Calculated properties

At the DFT-r2SCAN level, tetragonal HfTi2Mo (space group No. 123) shows a Hf-5d N(E_F) per eV per Hf atom of 1.44, a Ti-3d N(E_F) per eV per Ti atom of 1.32 and a Mo-4d N(E_F) per eV per Mo atom of 1.18.
According to DFT-r2SCAN, tetragonal ScNbSi (space group No. 139) has a Sc-3d N(E_F) per eV per Sc atom of 0.83, a Nb-4d N(E_F) per eV per Nb atom of 0.90 and a Si-3p N(E_F) per eV per Si atom of 0.32.
At the DFT-r2SCAN level, orthorhombic Ba6AuZn5 (space group No. 65) shows a Ba-5d N(E_F) per eV per Ba atom of 1.00, an Au-5d N(E_F) per eV per Au atom of 0.062 and a Zn-3d N(E_F) per eV per Zn atom of 0.006.
At the DFT-r2SCAN level, SrCaAgAu (space group F-43m) shows a Sr-4d N(E_F) per eV per Sr atom of 1.03, a Ca-3d N(E_F) per eV per Ca atom of 0.66, an Ag-4d N(E_F) per eV per Ag atom of 0.032 and an Au-5d N(E_F) per eV per Au atom of 0.048.